* LaAlTa2Se8 in C2: HSE06@PBE calculated smallest direct gap 1.302 eV
* WZrC₂ in P6̄m2, hexagonal: r2SCAN meta-GGA compression modulus 275 GPa
* PtTaTe₄ in P2/m, monoclinic: PBE+D3(BJ) calculated density 9.439 g/cm^3, average nearest-neighbor distance 2.736 Å, lattice constant a 5.818 Å, length of lattice vector b 3.848 Å, c-axis length 6.967 Å, conventional unit cell angle β 91.07 deg
* WInO₃ in Pm3̄m, cubic, started as R-3c: LDA (VWN) (remark: doubtful) electronic DOS in a window of about ±0.4 eV centered on the Fermi energy 0.240 states/eV per atom
* ordered AlSe₀.₅S₀.₅ in R3m, rhombohedral: PET-MAD-S 1.6+D3(BJ) (machine-learned potential) min. optical phonon freq. at Γ (imag. as negative) 82.02 cm⁻¹
* VWN2 in P-3m1, on the lattice of CrWN2: PET-OMat-S (machine-learned potential) (remark: without LO-TO splitting) maximum zone-center phonon frequency (no LO-TO splitting) 602 cm⁻¹
* SnTiSi₂O₈ in Pmmm, orthorhombic: SevenNet-0 (machine-learned potential) V/N 9.8 Å3/atom
* ordered InTe₀.₂₅S₀.₇₅, isolated sheet, +1% biaxial strain in its plane: HSEsol calculated Eg 2.43 eV
* Zn₃Cu₂O₅ in R3m, rhombohedral: SevenNet-0 (machine-learned potential) modulus of rigidity (Hill average) 26.18 GPa, Young's modulus (Voigt–Reuss–Hill average) 73.48 GPa, elastic tensor component C11 182.3 GPa, elastic tensor component C12 116.4 GPa, elastic tensor component C13 92.35 GPa, elastic tensor component C33 177.6 GPa
* Ni₃PdSi₂ in P3̄m1, trigonal, at 4.5 GPa: DFT (PBEsol) V/N 11.3 Å3/atom
* MnP2O7 in P63/m, spins ferromagnetic: HSE03 magnetic moment per atom 0.30 μB/atom
* AlInO₃ in Cm, monoclinic: PBE0@PBE calculated Eg 3.87 eV